First-principles data

RPBE//rev-vdW-DF2 predicts that the reaction N2H4* → 2 NH2* on Ir(111) precovered with 1.2 (MeCp) per nm² (1.61 nm² cell) (remark: the clean surface's cell may differ in width) has an ETS(covered) − ETS(clean), both relative to the gas phase of 0.34 eV.

PBE0-D3(BJ)//ωB97X-D3(BJ) predicts that the gas-phase ion-pair formation e⁻ + ReO(NMe2) → ReO⁻ + NMe2⁺ + e⁻ (remark: not checked against measurements; a ground state's spin is unsure; the ion is taken intact, though it has a lower isomer) has an Eth (thermochemical, 0 K) of 11.07 eV.